With rVV10, we obtain for an ultrathin sheet of W₂MoS₆ [Cm] (3 ML) a calculated lowest direct bandgap of 1.443 eV.
Calculations on Al₄As₃P [P4̄3m] with DFT-PBE yield an average high-frequency dielectric constant of 9.161, an isotropically averaged refractive index n(λ → ∞) of 3.027 and a birefringence Δn (n_e − n_o) of 0.000.
With PBE0@PBE, we obtain for the (110) surface of zinc-blende CdS [F-43m] (8.3 Å film) a calculated bandgap energy of 3.34 eV. As measured, bulk CdS (sphalerite, F-43m) has a band gap of 2.4 eV.
With DFT-r2SCAN, we obtain for neutral V_Si (site 1 of 3) in open-framework Si (Si24) (36 atoms per supercell) (remark: doubtful: the moment doesn't fit the electron count, so bands are partly filled on this k-mesh) a cell spin magnetic moment of 1.558 μ_B and a largest atomic spin magnetic moment of 0.229 μ_B.
Calculations on a neutral Pt vacancy in Pt [Fm-3m] (27-atom cell) with DFT-PBEsol yield an average outward displacement of the defect's nearest neighbors of -0.059 Å and a maximum change in position of a host atom of 0.059 Å.
Calculations on an ultrathin sheet of PtPBr [P3m1] (2 ML) with DFT (LDA) (remark: doubtful) yield an E_vac − E_VBM of 5.43 eV.
With DFT (LDA), we obtain for O_N (site 8 of 8) in WMo₃N₄ [P3m1] (4.17% O doping) a near-Fermi-level density of states (DOS, window half-width ≈ 0.4 eV) of 0.414 states/eV per atom.
With DFT-PBEsol, we obtain for neutral V_S (site 2 of 4) in Zn₆S₄SeTe [P3m1] (36 atoms per supercell) an average outward displacement of the defect's nearest neighbors of -0.063 Å and a maximum change in position of a host atom of 0.749 Å.